Calculated properties

| Crystal | Space group | Theory | Result |
|---|---|---|---|
| BaAu2F12 | P-43m | DFT (r2SCAN) | average atomic basin volume of barium from Bader analysis 27.2 Å^3; average atomic basin volume of gold from Bader analysis 11.5 Å^3; average atomic basin volume of fluorine from Bader analysis 15.8 Å^3 |
| HfNiPdSn | F-43m | DFT (r2SCAN) | λ at the reflectance dip 490 nm; minimum reflectance of the dip 40 % |